[DFT-HSE06] Si2ON2 (Cmc2_1, no. 36), As_Si, with the pure elements as reservoirs (remark: not checked against measurements): energy of defect formation with the Fermi level at the gap centre = 5.93 eV, most stable charge state with the Fermi level at midgap = 1 e, formation energy at the VBM for charge state +1 = 2.64 eV, formation energy at the VBM for charge state -1 = 9.96 eV, formation energy at the VBM for charge state -3 = 21.15 eV, formation energy at the VBM for charge state -4 = 27.73 eV
[LC-ωPBE-D3(BJ)/SMD//B3LYP-D4] reaction in which H3PO4 cleaves the Ta–N bond of TaO(OH)2-NHTaO(OH)2, a model fragment of an oxidised tantalum nitride surface, in an aqueous medium, 3 further explicit waters, etchant at 1 mol/L, a path on which the metal first binds the new group (remark: this method missed its lab check; the change with temperature is unreliable; the metal has fewer neighbors than in many solids, so may react far more easily than its film; the metal may hold too few waters; ωB97M-V's barriers on metals are below measured ones; forms with a further bridge, which can be much lower, were left out): decadic logarithm of the Eyring–Polanyi rate per bond in s⁻¹ at 80 °C with etchant at 1 mol dm⁻³ = 1.9, decadic logarithm of the Eyring–Polanyi rate per bond in s⁻¹ at 160 °C with etchant at 1 mol dm⁻³ = 4.0
[optB88-vdW//rev-vdW-DF2] the reaction Rh(acac)(cod)* → Rh(cyclo[CH2CH2CHCHCH2CHCHCH])(acac)* + H* on Rh(111) precovered with 0.6 acac per nm², 1.57 nm² cell, acac: acetylacetonate, cod: 1,5-cyclooctadiene (remark: the same calculation in rev-vdW-DF2 missed its lab check on clean surfaces' barriers): activation energy (E_a) relative to the adsorbed reactant state = 0.74 eV, E_a,app (from the gas-phase reactant) = -2.01 eV, transition-state destabilization relative to the clean surface, both energies referenced to the gas (positive = less stable) = -0.16 eV
[rev-vdW-DF2 with spin-orbit coupling] 5-layer stack of BN in Ab Ba Ac Ba Ab stacking, sites lettered from the bottom, anions in capitals (remark: not checked against measurements): E_VBM − E_vac (top-side vacuum, k at 0.95 of Γ→K) = -6.038 eV, share of the VBM partial charge density in layer 1 from the bottom = 32 %, share of the VBM partial charge density in layer 2 from the bottom = 18 %, share of the VBM partial charge density in layer 3 from the bottom = 0.00 %, share of the VBM partial charge density in layer 4 from the bottom = 18 %, share of the VBM partial charge density in layer 5 from the bottom = 32 %
[RPBE on rescaled r2SCAN geometries] CoSi2 (Fm-3m, no. 225), freestanding (111) thin film (t = 0.61 nm), 6 atomic layers, both faces Si-terminated and cut 0.77 Å above the next Co layer, with 8.2 N atoms/nm² adsorbed in an ordered layer on the top face, 300 K, current along [1-21] (remark: not checked against measurements): conductance per unit width in the ballistic limit (Fermi energy shifted by -0.2 eV) = 6.10 G₀/nm, conductance per unit width in the ballistic limit (Fermi energy shifted by -0.1 eV) = 5.72 G₀/nm, conductance per unit width in the ballistic limit (Fermi energy shifted by +0.1 eV) = 4.60 G₀/nm, conductance per unit width in the ballistic limit (Fermi energy shifted by +0.2 eV) = 3.85 G₀/nm
[a collision-limit estimate on PBE0-D3(BJ)] the gas-phase reaction Ge(NMe2)3 → Ge(NMe2)2 + NMe2 (remark: not checked against measurements): upper bound on log10(k∞/s⁻¹) at 200 °C = 7.8, upper bound on log10(k∞/s⁻¹) at 300 °C = 9.8, upper bound on log10(k∞/s⁻¹) at 400 °C = 11.2
[CCSD(T)//ωB97X-D3(BJ)] gas-phase CoCl2⁺ production via e⁻ + CoCl2(PH3) → CoCl2⁺ + PH3 + 2e⁻ (remark: not checked against measurements): 0 K thermochemical threshold energy = 11.28 eV
[transition-state theory on r2SCAN+rVV10] clean (0001) surface of ruthenium, reaction Ru(tmm)(CO)3 → C7H5O3Ru* + H* (by C-H scission; Ru(tmm)(CO)3 = tricarbonyl(trimethylenemethane)ruthenium) at a full inhibitor layer of pyridine (bound by pyridine → pyridine*; 2.5 per nm²), 1.57 nm² cell, gas at 10 Pa (remark: not checked against measurements; an unconfirmed saddle; assumes that the H is carried off; the inhibitors move aside, over an unknown barrier; with estimated vibrations): log10 of the site-normalized net reaction rate in s⁻¹ at 150 °C, with competing channels neglected = -7.9, log10 of the site-normalized net reaction rate in s⁻¹ at 250 °C, with competing channels neglected = -6.7, log10 of the site-normalized net reaction rate in s⁻¹ at 350 °C, with competing channels neglected = -5.8
[ωB97M-V/SMD//B3LYP-D4 with no outer waters] [Fe(C2H3N)(H2O)5]³⁺ dissolved in water, octahedral, sextet, ligand bound by 1 N; ligand, in any protonation state: acetonitrile: IAO partial charge of Fe = 2.01 e, intrinsic atomic orbital charge on the acetonitrile ligand = 0.17 e, average intrinsic atomic orbital (IAO) charge per coordinated water molecule = 0.16 e, IAO charge on the most positive H = 0.461 e, atomic spin population of iron = 4.41
[DFT-r2SCAN] theta-Al2O3, Vac_O, in its lowest form at each charge (remark: not checked against measurements): P_min (q = 0), lowest principal value of the elastic dipole tensor P_ij (P > 0 for expansion) = -5.8 eV, P_2 (q = 0), elastic dipole tensor eigenvalue with P_1 ≤ P_2 ≤ P_3 (positive for expansion) = -1.2 eV, highest principal component of the elastic dipole tensor, P_max (charge state 0, positive for expansion of the host) = -0.4 eV
[DFT-r2SCAN] La2Zn3Ge6 (Cmcm), r2SCAN structure, axes c < a < b: product of bulk resistivity and electron mean free path for current along a, with constant mean free path = 32.7 ×10⁻¹⁶ Ω m², ρ₀λ product along b (constant mean free path approximation) = 98.8 ×10⁻¹⁶ Ω m², c-axis ρ₀λ figure of merit in the constant-mean-free-path approximation = 32.8 ×10⁻¹⁶ Ω m², constant-mean-free-path ρλ (harmonic mean over the three principal axes) = 42.1 ×10⁻¹⁶ Ω m²
[ωB97M-V//ωB97X-D3(BJ)] gas-phase fragmentation of the WCl2(NH2)⁻ anion to WCl2⁻ and neutral NH2 (remark: not checked against measurements; a ground state's spin is unsure): dissociation energy at 0 K = 3.16 eV
[detailed balance with unit sticking on r2SCAN+rVV10//rev-vdW-DF2] adsorbed SiH4 on Si-terminated NbSi2(10-12) (remark: the same calculation in rev-vdW-DF2 missed its lab check on binding energies; some starts fell apart, so it may be short-lived): log10 of the desorption rate constant in s⁻¹ at 200 °C = 6.7, log10 of the desorption rate constant in s⁻¹ at 300 °C = 8.3, log10 of the desorption rate constant in s⁻¹ at 400 °C = 9.4
[harmonic transition-state theory on rev-vdW-DF2] the reaction SiBr2Cl2* → SiBrCl2* + Br* on Si-terminated C49-TiSi2(021) (axes a < c < b) (remark: this method missed its lab check on barriers; the saddle is mainly another motion than the bond's breaking): 200 °C forward rate constant, log10(k/s⁻¹) = 7.4, 300 °C forward rate constant, log10(k/s⁻¹) = 8.3, 400 °C forward rate constant, log10(k/s⁻¹) = 9.0, log10 of the backward rate constant in site⁻¹ s⁻¹ at 300 °C and unit coverages = -3.6, log10 of the reactive sticking probability at 300 °C = -5.5
[HSE06 on r2SCAN geometries] 1.56 at.% As-substituted Ge (Fd-3m, impurity density 6.8×10²⁰ cm⁻³), periodic array of neutral dopants, at the undoped r2SCAN lattice, no spin-orbit coupling, conduction band edge taken at L (remark: this method missed its lab check; the sampled k-points may miss some valleys): optical gap widening in a charged cell of the undoped host with as many extra electrons and a uniform positive background = 0.438 eV, optical effective mass of the undoped host with the same number of electrons added in a jellium background = 0.166 mₑ, bare plasma energy of the jellium-doped host at the same electron density = 2.38 eV
[ωB97M-V//ωB97X-D3(BJ)] the gas-phase dissociation GeH3Br⁻ → GeH2Br + H⁻ (remark: not checked against measurements): dissociation energy at 0 K = 3.09 eV
[RPBE] AuAl2 (Fm-3m), fluorite-type structure, in shear on (001) along [100], other stresses relaxed (remark: not checked against measurements; the structure may change to another form before the highest stress): shear strain (engineering) at peak stress = 17.5 %
[DFT-r2SCAN] low-density a-InGaZnO4 (ρ = 5.53 g/cm³), Ga atom (bonded to 5 O; 2.65 Å from the defect) at interstitial H (charge -1; as a hydroxyl; nearest metals In at 2.5 Å, Ga at 2.6 Å, In at 2.8 Å, In at 2.8 Å and Zn at 2.9 Å) (remark: such values missed their lab check; a learned potential made the glass; it may ionize in a larger cell; metals trap two of the electrons, and in HSE06 such forms are almost never as stable as charge +1; the sign means little, as η is near 1): ⁷¹Ga QCC (C_Q) = 12.7 MHz, EFG asymmetry parameter η = 0.97
[HSE06 on r2SCAN geometries] amorphous In-Ga-O with In:Ga = 1:1, In atom (bonded to 6 O at 2.10 to 2.38 Å), defect-free, quenched sample 3 (remark: such values missed their lab check, which had only other elements; a learned potential made the glass): ¹¹⁵In quadrupole coupling C_Q (eQV_zz/h) = -200 MHz
[DFT-r2SCAN] amorphous In-Ga-Zn oxide (In:Ga:Zn = 4:2:3), Zn atom (bonded to 4 O at 1.93 to 2.09 Å), defect-free, quenched sample 4 (remark: such values missed their lab check; a learned potential made the glass): ⁶⁷Zn quadrupolar coupling constant C_Q = 22.0 MHz, EFG asymmetry parameter η = 0.47
[DFT-PBEsol] D022 Ga3Hf (I4/mmm, no. 139) (remark: not checked against measurements): A_FS (sum of spin-up and spin-down) = 20.5 Å⁻², mean Fermi velocity v_F = 8.80 ×10⁵ m/s, N(E_F) = 0.253 states/(eV atom)
[ωB97M-V/SMD//B3LYP-D4] the aqueous cleavage of the Si-N bond of Si(OH)2F-NHSiH3 (a cluster model of silicon nitride) by water, 3 further explicit waters, in pure water, associative path (remark: this method missed its lab check): electronic energy of the pre-reaction complex with respect to the separated reactants = -43.5 kJ mol⁻¹, ΔE_elec of TS1 (Si-O formation) vs. separated reactants = -21.2 kJ mol⁻¹, electronic energy of the first intermediate (adduct) relative to the separated reactants = -27.6 kJ mol⁻¹, second-step (H transfer) transition-state electronic energy relative to the reactants at infinite separation = -14.5 kJ mol⁻¹, relative electronic energy of the second intermediate (adduct, separated reactants set to zero) = -13.9 kJ mol⁻¹, electronic energy of the third transition state (hydrogen transfer) with respect to the separated reactants = -1.3 kJ mol⁻¹
[DFT-r2SCAN] wurtzite GaN containing 25 at.% iron relative to total cations, stress-free, one quasi-random Ga36Fe12N48 cell (remark: not checked against measurements; an electronic state is unsure): cell length a = 3.201 Å, lattice parameter c = 5.194 Å
[DFT-HSE06] wurtzite AlN (P6_3mc, no. 186), Ga_Al, neutral: radial distance R of the 3 nearest N atoms from Ga = 1.93 Å, Ga–N stretching force constant for the 3 nearest N neighbors = 8.5 eV/Å², d(Ga–N) for the 4th nearest N atom = 1.95 Å, k_stretch(Ga–N) for the 4th nearest N = 7.6 eV/Å²
[optB88-vdW//rev-vdW-DF2] surface-bound SiCl on silicon-terminated tetragonal MoSi2(112) (remark: the same calculation in rev-vdW-DF2 missed its lab check; the surface itself rearranges): formation energy (gas-phase references: SiH4, HCl, H2) = -0.98 eV
[DFT-PBEsol] MnP-type NiSi (Pnma, no. 62), N_i migration, path: the lowest for long-range travel along one line (remark: a rival form or path lies close; not checked against measurements): lowest principal value of the migration dipole tensor, P_saddle − ⟨P_ground⟩ with the ground state averaged over its orientations (positive when it dilates the lattice) = -6.5 eV, middle eigenvalue of ΔP = P_saddle − ⟨P_ground state⟩, with ⟨ ⟩ the average over orientations (positive for lattice expansion) = 0.6 eV, largest principal value of the saddle-point elastic dipole tensor relative to the orientationally averaged ground-state dipole tensor (positive for lattice expansion) = 11.0 eV
[ωB97X-D3(BJ)] homogeneous gas reaction in which SiCl4 and Zn(C2H5)2 swap ligands to yield SiCl3CH2CH3 and Zn(C2H5)Cl: r(Si–C) for the bond formed in the first product = 1.84 Å, Mayer bond order of the new Si-C bond in the first product = 1.13, q_Hirshfeld(Si) in product 1 = 0.36 e, Zn–Cl internuclear separation for the new bond in the second-listed product = 2.11 Å, Mayer bond index for the Zn-Cl bond formed in the second product = 1.02, q(Zn) (Hirshfeld, second product) = 0.50 e
[RPBE] Al (Fm-3m), in compression along [110], other stresses relaxed (remark: not checked against measurements; in r2SCAN an instability sets in before the peak; the crystal gives way abruptly): theoretical compressive strength at the first true-stress peak = 92.8 GPa, compressive engineering strain at peak stress = 24 %
[r2SCAN+rVV10] zinc blende Al0.83Sc0.17N with Y on 4.17% of the cation sites, stress-free, one quasi-random Al38Sc8Y2N48 cell (remark: not checked against measurements): cell length a = 4.485 Å
[transition-state theory on optB88-vdW//r2SCAN+rVV10 (no better than guessing on published processes)] clean TiN(100) vs. a-SiO2 with 4.1 OH/nm², initial uptake of RuO4 after the inhibitor butyl(dimethylamino)dimethylsilane (100 Pa; a layer with a one-molecule gap in each cell wherever it stays), precursor at 10 Pa (remark: r2SCAN+rVV10 missed its lab check on sticking probabilities; first steps on ideal surfaces, not a film's selectivity; one patch of a glass that a learned potential made; the limits are for a further step that takes 1 s or no time; the slab has a lower form; this approach missed its lab check on selectivity; uptake on SiO2 may be too high; uptake on TiN(100) may be too high): lower bound on log₁₀(r_TiN(100)/r_SiO2) at 350 °C = 7.7, log10 of the TiN(100)/SiO2 uptake rate ratio, upper limit, at 350 °C = 9.6
[DFT-PBEsol] antipolar orthorhombic (Pbca) HfO2 with Si on 6.25% of the cation sites, clamped to the polar phase's (001) plane at +1% biaxial strain, in its own lowest orientation, one quasi-random Hf30Si2O64 cell (remark: not checked against measurements; the polar phase is strongly distorted): film energy relative to the polar orthorhombic phase (Pca2_1) film = 31.0 meV per formula unit
[DFT-PBEsol] Ta (Im-3m), Hf on Ta's site at the 1/2⟨111⟩ edge dislocation, Burgers vector 1/2⟨111⟩, line along ⟨112⟩, glide plane (110), one defect per 8.0 Å of line (remark: the same calculation in r2SCAN missed its lab check): binding energy to the dislocation (positive = attractive) = 0.52 eV